Ni7Ga16CrS32 (space group C2/m) was studied in r2SCAN+rVV10, where its compression modulus equals 46 GPa.
Within r2SCAN+D4, yttrium(III) telluride (Y2Te3) (space group R-3m) is found to have a compression modulus of 24 GPa.
Within DFT (r2SCAN), SrCa2GeS4 (space group P3m1) is found to have a compression modulus of 50 GPa.
Within r2SCAN+rVV10, kyanite (Al2SiO5) (space group P-1) is found to have a compression modulus of 195 GPa. In the lab, it shows a bulk modulus of 190 GPa (kyanite, with K' = 4).
diniobium carbide (Nb2C) (space group Pnnm) was studied in DFT (r2SCAN), where its compression modulus equals 236 GPa.
Within r2SCAN+rVV10, LaInSe (space group P4/nmm) is found to have a compression modulus of 58 GPa.
Ba3Al12S20 (space group Pmn21) was studied in DFT (r2SCAN), where its compression modulus equals 36 GPa.
Hf3CrC3 (space group Cm) was studied in DFT (r2SCAN), where its compression modulus equals 178 GPa.